First-principles data

Crystal & Space group & Theory & Remark & net magnetization [μB per atom] \\
\hline
Mo3O3Cl11 & Cm & r2SCAN+U+rVV10 & the magnetic order is undecided & 0.06 \\
LiMnBO$_3$ & P$\bar{6}$, No. 174 & r2SCAN+U & - & 0.00 \\
NbVF$_6$ & R$\bar{3}$, No. 148 & r2SCAN+U+rVV10 & - & 0.50 \\
LiSrGaN$_2$ & P2$_1$/c, No. 14 & HSEsol & - & 0.00 \\
CuAl2-type FeSn$_2$ & - & PBE & - & 0.00 \\
Fr$_2$CoO$_3$ & Cm, No. 8 & r2SCAN+U & - & 0.00 \\
Cs$_4$NiO$_2$Br$_3$ & P2$_1$/m, No. 11 & r2SCAN+U & the magnetic order is undecided & 0.10 \\
Al3O3N & Ima2 & r²SCAN & - & 0.00 \\
BaCu6S4 & I4/mmm & r²SCAN & - & 0.00 \\
Li3Ni2In3 & I-42d & r²SCAN & - & 0.00 \\
Ag$_2$BaSe$_2$ & I4/mmm, No. 139 & r²SCAN & - & 0.00 \\
W$_2$FeSi$_2$ & Immm, No. 71 & r²SCAN & the magnetic order is undecided & 0.11 \\
ScHf$_4$Ga$_4$Sb & Pmmn, No. 59 & r²SCAN & - & 0.00 \\
CaMgPt$_2$ & P6$_3$/mmc, No. 194 & r²SCAN & - & 0.00 \\
Mn3O5 & P2/c & r2SCAN+U & - & 1.38 \\
SrPdTl2 & Cmcm & r²SCAN & - & 0.00 \\